Computed values

Task: estimate the DFT-PBEsol result for ordered TiTa0.5Nb0.5W2 in P2/m.
Answer: bulk modulus 230 GPa

Task: estimate the SevenNet-0 (machine-learned potential) result for ordered AlP0.25As0.75 in P3m1.
Answer: bulk modulus 74 GPa